VHg (P21/m, no. 11)
functional: DFT-PBEsol
crystal density: 12.14 g/cm^3
nearest-neighbor distance averaged over all atoms: 2.603 angstrom
length of lattice vector a: 2.891 angstrom
b: 2.852 angstrom
length of lattice vector c: 8.351 angstrom
β angle of the conventional unit cell: 90.88 degrees

molybdenite (MoS2) (P63/mmc, no. 194), at 2 GPa
functional: r²SCAN+rVV10
crystal density: 5.099 g/cm^3
nearest-neighbor distance averaged over all atoms: 2.397 angstrom
minimum distance from Mo to any other atom: 2.397 angstrom
observed: MoS2 (hexagonal, P63/mmc) at ambient pressure: density 5060 kg/m³, or 5.06 g/cm³ (298 K)

Ni2Co3Ge (P-3m1)
functional: DFT-PBEsol
crystal density: 9.431 g/cm^3
nearest-neighbor distance averaged over all atoms: 2.375 angstrom
length of lattice vector a: 3.926 angstrom
length of lattice vector c: 4.837 angstrom
mean Ni-site bond distance (CN = 14): 2.564 angstrom

Ta2Co9Ni (P4/mmm, no. 123)
functional: DFT-PBEsol
crystal density: 11.65 g/cm^3
nearest-neighbor distance averaged over all atoms: 2.474 angstrom
length of lattice vector a: 3.562 angstrom
length of lattice vector c: 10.69 angstrom
mean Co-site bond distance (CN = 12): 2.519 angstrom

Al6AsS4 (Cmcm, no. 63)
functional: DFT-PBEsol
crystal density: 2.954 g/cm^3
nearest-neighbor distance averaged over all atoms: 2.469 angstrom
length of lattice vector a: 3.337 angstrom
b: 11.24 angstrom
length of lattice vector c: 21.88 angstrom
avg. 1NN shell distance (Al site): 2.596 angstrom

Pt4Cu2InGa (P4/mmm)
functional: DFT-r2SCAN
crystal density: 15.43 g/cm^3
nearest-neighbor distance averaged over all atoms: 2.660 angstrom
length of lattice vector a: 2.920 angstrom
length of lattice vector c: 27.57 angstrom
mean Cu-site bond distance (CN = 12): 2.742 angstrom

K6Na6BiAs3 (Cm, no. 8)
functional: DFT-r2SCAN
crystal density: 2.608 g/cm^3
nearest-neighbor distance averaged over all atoms: 3.196 angstrom
length of lattice vector a: 22.60 angstrom
b: 5.364 angstrom
length of lattice vector c: 9.281 angstrom
β angle of the conventional unit cell: 114.1 degrees

Mn2P2O7 (P21/c)
functional: DFT-r2SCAN
crystal density: 3.777 g/cm^3
nearest-neighbor distance averaged over all atoms: 1.635 angstrom
length of lattice vector a: 4.541 angstrom
b: 10.28 angstrom
length of lattice vector c: 5.385 angstrom
β angle of the conventional unit cell: 97.11 degrees
observed: Mn2P2O7 (C2/m): density 3.707 g/cm³ (298 K)

Y2CuAl (P4/mmm, no. 123)
functional: DFT-PBEsol
crystal density: 5.196 g/cm^3
nearest-neighbor distance averaged over all atoms: 3.005 angstrom
length of lattice vector a: 3.420 angstrom
length of lattice vector c: 7.330 angstrom
mean Cu-site bond distance (CN = 8): 2.974 angstrom

Pb4SiC5 (R3m)
functional: r²SCAN+rVV10
crystal density: 8.540 g/cm^3
nearest-neighbor distance averaged over all atoms: 2.091 angstrom
length of lattice vector a: 3.282 angstrom
length of lattice vector c: 57.33 angstrom
avg. 1NN shell distance (Pb site): 2.413 angstrom

quaternary Heusler CrFeCoGe (F-43m, no. 216), +1.6% biaxial strain in the (001) plane
functional: DFT-PBEsol
crystal density: 8.828 g/cm^3
nearest-neighbor distance averaged over all atoms: 2.446 angstrom
minimum distance from Co to its nearest neighbors: 2.446 angstrom
longest Co bond length in the first coordination shell: 2.446 angstrom
out-of-plane strain ε⊥ for the (001) orientation: -2.573 %

Ti2Ir7 (Fmmm)
functional: DFT-r2SCAN
crystal density: 17.51 g/cm^3
nearest-neighbor distance averaged over all atoms: 2.543 angstrom
length of lattice vector a: 4.800 angstrom
b: 9.174 angstrom
length of lattice vector c: 12.41 angstrom
avg. 1NN shell distance (Ir site): 2.776 angstrom

Hg2Be3Se3Te2 (Cm)
functional: DFT-HSE06
crystal density: 6.507 g/cm^3
nearest-neighbor distance averaged over all atoms: 2.368 angstrom
length of lattice vector a: 13.39 angstrom
b: 3.996 angstrom
length of lattice vector c: 9.976 angstrom
β angle of the conventional unit cell: 118.4 degrees

Mg2AgAl (P63/mmc, no. 194)
functional: DFT-r2SCAN
crystal density: 3.974 g/cm^3
nearest-neighbor distance averaged over all atoms: 2.741 angstrom
length of lattice vector a: 4.529 angstrom
length of lattice vector c: 8.631 angstrom
mean Ag-site bond distance (CN = 11): 2.865 angstrom

SrPtPb (P213, no. 198), +3% biaxial strain in the (001) plane
functional: DFT-r2SCAN
crystal density: 8.771 g/cm^3
nearest-neighbor distance averaged over all atoms: 2.859 angstrom
minimum distance from Pt to its nearest neighbors: 2.702 angstrom
longest Pt bond length in the first coordination shell: 2.710 angstrom
out-of-plane strain ε⊥ for the (001) orientation: -3.107 %

WHfO4 (P4/nbm, no. 125)
functional: DFT-PBEsol
crystal density: 11.59 g/cm^3
nearest-neighbor distance averaged over all atoms: 2.130 angstrom
length of lattice vector a: 5.008 angstrom
length of lattice vector c: 4.870 angstrom
mean Hf-site bond distance (CN = 4): 2.167 angstrom

CoAu4Cu5 (P3m1)
functional: DFT-r2SCAN
crystal density: 13.48 g/cm^3
nearest-neighbor distance averaged over all atoms: 2.613 angstrom
length of lattice vector a: 2.751 angstrom
length of lattice vector c: 21.88 angstrom
mean Au-site bond distance (CN = 12): 2.826 angstrom

Se (P42/mnm), at 4 GPa
functional: r²SCAN+D3(BJ)
crystal density: 5.828 g/cm^3
nearest-neighbor distance averaged over all atoms: 2.260 angstrom
avg. 1NN shell distance (Se site): 2.260 angstrom
observed: Se (granular) at ambient pressure: density 4.8 g/cm³

La2NiGaO6 (C2/m, no. 12), spins alternating (001) planes
functional: DFT-r2SCAN
crystal density: 7.161 g/cm^3
nearest-neighbor distance averaged over all atoms: 2.004 angstrom

Cr2NiZn (P4/mmm, no. 123)
functional: DFT-PBEsol
crystal density: 8.109 g/cm^3
nearest-neighbor distance averaged over all atoms: 2.411 angstrom
length of lattice vector a: 3.410 angstrom
length of lattice vector c: 4.016 angstrom
mean Zn-site bond distance (CN = 12): 2.560 angstrom

C14H12N2S4 (P-1)
functional: r²SCAN+D3(BJ)
crystal density: 1.605 g/cm^3
nearest-neighbor distance averaged over all atoms: 1.198 angstrom
length of lattice vector a: 4.379 angstrom
b: 8.929 angstrom
length of lattice vector c: 9.289 angstrom
avg. 1NN shell distance (S site): 1.695 angstrom

Mn2Pd5Co (P3m1, no. 156)
functional: DFT-r2SCAN
crystal density: 9.959 g/cm^3
nearest-neighbor distance averaged over all atoms: 2.632 angstrom
length of lattice vector a: 2.794 angstrom
length of lattice vector c: 17.29 angstrom
mean Pd-site bond distance (CN = 12): 2.774 angstrom

UCo2 (Fd-3m, no. 227)
functional: DFT-PBEsol
crystal density: 14.98 g/cm^3
nearest-neighbor distance averaged over all atoms: 2.545 angstrom
length of lattice vector a: 6.808 angstrom
mean Co-site bond distance (CN = 6): 2.407 angstrom
observed: density 13.83 g/cm³ (C15), a = 6.978 Å (C15)

Cr5Ni (Cmmm, no. 65)
functional: DFT-PBEsol
remark: doubtful
crystal density: 7.877 g/cm^3
nearest-neighbor distance averaged over all atoms: 2.422 angstrom
length of lattice vector a: 3.951 angstrom
b: 11.83 angstrom
length of lattice vector c: 2.874 angstrom
mean Ni-site bond distance (CN = 14): 2.604 angstrom